{"compound": "hexagonal GaS (gallium(II) sulfide)", "space_group": "P6_3mc, no. 186", "system": "ultrathin sheet, 3-layer slab", "method": "PBE+D3(BJ)", "harmonic average of the effective mass of holes over crystal directions [m_0]": 4.727}
{"compound": "orthorhombic Zn2Hg2S3Se", "space_group": "Pmm2, no. 25", "method": "GGA-PBE", "remark": "doubtful: the gap is so narrow that the bands may be inverted", "harmonic average of the effective mass of holes over crystal directions [m_0]": 0.114}
{"compound": "ZrSiC2", "space_group": "P63mc", "method": "GGA-PBE", "harmonic average of the effective mass of holes over crystal directions [m_0]": 0.213}
{"compound": "Al2PAs", "space_group": "Cm", "method": "GGA-PBE", "harmonic average of the effective mass of holes over crystal directions [m_0]": 0.292}
{"compound": "monoclinic Sn2S3Se", "space_group": "Cm, no. 8", "system": "ultrathin sheet, 2-layer slab", "method": "r²SCAN+rVV10", "harmonic average of the effective mass of holes over crystal directions [m_0]": 0.467}
{"compound": "rhombohedral AlInO3", "space_group": "R3c, no. 161", "method": "r²SCAN", "harmonic average of the effective mass of holes over crystal directions [m_0]": 2.736}
{"compound": "monoclinic LaLuY2N3F3", "space_group": "Pm, no. 6", "method": "GGA-PBE", "harmonic average of the effective mass of holes over crystal directions [m_0]": 0.922}
{"compound": "SbI3F8", "space_group": "P-1", "method": "PBE+D3(BJ)", "remark": "doubtful", "harmonic average of the effective mass of holes over crystal directions [m_0]": 3.640}